* RuLaSr2O6 (P-1): mBJ (remark: not the ground state) largest spin moment on one atom 2.152 μB
* AcCuF$_{6}$ (actinium copper fluoride) (No. 12): DFT-PBEsol largest spin moment on one atom 1.097 μB
* V3MoSe2Te6 (P3m1): DFT-HSE06 largest spin moment on one atom 1.514 μB
* NaVCl$_{3}$ (sodium vanadium chloride) (No. 194): WC (remark: not the ground state) largest spin moment on one atom 2.396 μB